r2SCAN on r2SCAN+rVV10 geometries predicts that a Cl atom (in ClZr; bonded to Zr) of the adsorbed product of the step O-H* + (O)2ZrCl2* → (O)3ZrCl* + HCl (earlier: ZrCl4 binds at O-H and loses Cl as HCl, then the grafted group loses Cl as HCl to another O-H) on OH-terminated amorphous SiO₂ (4.1 OH nm⁻²) (coverage 0.69 per nm²) (remark: one small patch, and a learned potential made the glass; the surface is metastable, as it has a lower form; the product may have lower forms) has a Bader charge of Cl (ground state) of -0.63 e, a Bader charge of Cl (with the core hole, counting its charge) of 0.11 e and an adsorbate's gain of Bader electrons with the core hole (which overstates the charge transfer) of 0.27. r2SCAN on r2SCAN+rVV10 geometries predicts that a Cl atom (in Cl3Ge; bonded to Ge, and to Al of the surface) of reacted GeCl4 (split into Cl3Ge (on Al and O) and Cl (on Al)) on clean (0001) face of Al₂O₃ in the alpha phase (coverage 0.73 per nm²) (remark: other products may be lower) has a Bader charge of Cl (ground state) of -0.57 e, a Bader charge of Cl (with the core hole, counting its charge) of 0.07 e and an adsorbate's gain of Bader electrons with the core hole (which overstates the charge transfer) of 0.20. r2SCAN on r2SCAN+rVV10 geometries predicts that a Cl atom (in Cl3Hf; bonded to Hf) of reacted HfCl4 (split into Cl3Hf (on Mo and O) and Cl (on Mo)) on O-covered Mo(110) (0.50 ML, threefold sites, 2×1) (coverage 0.89 per nm²) (remark: other products may be lower) has a Bader charge of Cl (ground state) of -0.60 e, a Bader charge of Cl (with the core hole, counting its charge) of 0.04 e and an adsorbate's gain of Bader electrons with the core hole (which overstates the charge transfer) of 0.67.